Simulation summary

compound & space group & case & expt. & method & remark & result \\
\hline
K4ZnSb2 & R-3m, #166 & - & - & HISS+SOC & - & calculated smallest direct gap 1.501 eV \\
ZnGa8Al2 & P4/mmm & neutral Ga vacancy (site 2 of 3), 33-atom cell & - & r2SCAN+SOC & - & density of states within about 0.4 eV of the Fermi level 0.363 states/eV per atom \\
MgHf2In3 & P4/mmm & (110) surface, 8.8 Å film & - & vdW-DF3-opt1 & doubtful: it includes the strain energy of another functional's geometry & surface energy 1.22 J/m2 \\
LaCoZn & P31m, #157 & - & - & HSE06 & - & density of states within about 0.4 eV of the Fermi level 0.514 states/eV per atom \\
SrRu2O6 & P-31m & Re substituting for Ru, 1 in 6 & - & PBEsol & - & calculated gap between filled and empty levels 0.000 eV \\
Ti4Ag3AuZn8 & I4/mmm, #139 & - & - & MACE-MPA-0 (machine-learned potential) & - & elastic Debye temperature 304.4 K \\
CrB-type NbB & - & - & band gap = 0 eV (B_f, a metal, no gap) & PBEsol & - & calculated band gap 0.00 eV \\
AgNiTe2 & R-3m & neutral Te vacancy, 28-atom cell, from the pure elements & - & r²SCAN & - & formation energy 1.04 eV \\